DFT results

optB88-vdW//rev-vdW-DF2 gives the Langmuir–Hinshelwood step AlI(a) + H(a) → Al(a) + HI(a) on the (321) face of Mo (remark: the same calculation in rev-vdW-DF2 missed its lab check; no saddle, and the path may rise further; the top lies below the separated reactants or products) a ΔE_max of the proposed path vs. separately adsorbed reactants of 1.87 eV.
harmonic transition-state theory on optB88-vdW//rev-vdW-DF2 predicts that the reaction Ta(CH3)(NH)Cl2* + H* → Ta(NH)Cl2* + CH4* on N-terminated ε-TaN(10-11) (remark: the same calculation in rev-vdW-DF2 missed its lab check on barriers; the barrier may be far too high, as the path may not begin at the reactant's lowest pose) has a log10 k_fwd (s⁻¹ per site, unit coverages) at 200 °C of -3.5, a log10 k_fwd (s⁻¹ per site, unit coverages) at 300 °C of -0.6, a log10 k_fwd (s⁻¹ per site, unit coverages) at 400 °C of 1.4 and a log₁₀(k_−1/s⁻¹), reverse step, per site with θ = 1 for each reacting adsorbate, T = 300 °C of 1.0.
optB88-vdW//rev-vdW-DF2 predicts that the reaction Si2H6* → 2 SiH3* on Si-terminated C54-TiSi2(111) precovered with 8.8 Si per nm² (surface cell area 1.36 nm²) (remark: the same calculation in rev-vdW-DF2 missed its lab check on clean surfaces' barriers) has a barrier height from the adsorbed reactant to the transition state of 1.01 eV, a reverse barrier referenced to the products adsorbed separately of 1.80 eV and a transition-state energy relative to the gas-phase reactant of 0.56 eV.
transition-state theory on r2SCAN+rVV10 gives the reaction MoCl4* + H2 → MoHCl3* + HCl on TiN(111), with a full layer of O in the places of the next N, and H on one O in three, carrying the product of O-H* + MoCl5 → O-MoCl4* + HCl (lateral cell area 0.93 nm², under 10 Pa of gas) (remark: not checked against measurements; a higher saddle may lie on the way; an unconfirmed saddle; from a constrained structure, not a true saddle; the precursor's own reaction is doubtful) a log10 of the net rate per site in s⁻¹ at 150 °C, ignoring competing reactions of -8.2, a log10 of the net rate per site in s⁻¹ at 250 °C, ignoring competing reactions of -5.9, a log10 of the net rate per site in s⁻¹ at 350 °C, ignoring competing reactions of -4.4 and a log10 of the net rate per site in s⁻¹ at 450 °C, ignoring competing reactions of -3.3.
HSE06 on r2SCAN geometries gives an O atom (bonded to 1 In, 2 Ga and 1 Zn at 1.84 to 2.36 Å) in amorphous InGaZnO_x (In/Ga/Zn molar ratio 1/3/6) (undefected host, quenched structure no. 2) (remark: such values missed their lab check; a learned potential made the glass) a C_Q(¹⁷O) of 3.49 MHz.
r2SCAN gives an O atom (neighbours Zn at 2.05 Å (which has 4 O), In at 2.06 Å (5 O), In at 2.10 Å (4 O), Zn at 2.16 Å (5 O); 3.43 Å from the defect) at an O vacancy holding one H (charge 0; as H on metal; the missing O was bonded to 2 In and 1 Ga; nearest metals In at 1.9 Å, Ga at 2.0 Å, In at 2.2 Å, Zn at 3.9 Å and Zn at 3.9 Å) in low-density a-InGaZnO4 (ρ = 5.53 g/cm³) (remark: a learned potential made the glass; this form is never the stable one in HSE06) a local s spin magnetization inside the PAW sphere of 0.005 electrons and an atomic p spin population (PAW sphere) of 0.057 electrons.
HSE06+rVV10 on r2SCAN+rVV10 geometries predicts that one Mn atom on free-standing graphene with a divacancy rebuilt as three pentagons and three heptagons (remark: not checked against measurements; a lower path may be missing; assumes that the spin changes freely) has an energy barrier for passing through the monolayer from the landing site of 4.07 eV.
ωB97X-D3(BJ) predicts that gaseous SiMe3(OH) (name: hydroxytrimethylsilane) has a charge on the Si atom from Hirshfeld population analysis (HPA) of 0.44 e, a net charge on each methyl ligand from Hirshfeld population analysis of -0.10 e and a total Hirshfeld charge on the hydroxido ligand of -0.17 e.